Simulation summary

TmBiO3 in R-3, #148 / DFT-r2SCAN / density ρ: 8.33 g cm⁻³ / energy relative to the most stable decomposition products: 86 meV atom⁻¹
CsAg4BaTe4 in P4/mmm, #123 / r2SCAN+rVV10 / shear modulus μ: 12 GPa / Young's modulus (Y): 31 GPa
chalcopyrite LiGaTe2 in I-42d / r2SCAN+rVV10 / net magnetization: 0.00 Bohr magnetons per atom
NaCuMnS2 in P2/m / DFT-PBE / formation energy: -0.71 eV atom⁻¹
wolframite-type FeMoO4 in P2/c / DFT-r2SCAN / density ρ: 5.58 g cm⁻³ / energy relative to the most stable decomposition products: 20 meV atom⁻¹ / atomization energy per atom: 5.52 eV atom⁻¹ / total DOS at the Fermi energy: 0.33 per eV per atom; vs measured: FeMoO4 (β (MnMoO4 type, monoclinic), C2/m): density 4.368 g/cm³ (X-ray density)
KLiSiF6 in P6_3mc, #186 / r2SCAN0 / cell volume per atom: 12.9 Å3/atom
Mn2Ir in I4/mmm / DFT-r2SCAN / net magnetization: 0.00 Bohr magnetons per atom
EuTaCrB6 in Imm2, #44 / DFT-r2SCAN / B_0: 202 GPa
MgSO3·5H2O in P1, #1, spin-unpolarized / r2SCAN+rVV10 / cell volume per atom: 8.3 Å3/atom
LiCuAuGe in F-43m, #216 / a learned potential, on a structure that the potential relaxed and DFT didn't / volume after relaxation with a machine-learning interatomic potential instead of DFT: 14.03 Å3/atom / MLIP formation energy (MLIP-relaxed structure, no DFT relaxation): -0.216 eV atom⁻¹ / ΔE_MLIP vs. competing phases (MLIP-relaxed, not DFT-relaxed): 48 meV atom⁻¹
Na3PdH5 in P4/mbm, #127 / DFT-r2SCAN / formation energy: -0.29 eV atom⁻¹
Na2CdO2 in I4_1/acd, #142 / DFT-r2SCAN / density ρ: 4.46 g cm⁻³ / atomization energy per atom: 2.75 eV atom⁻¹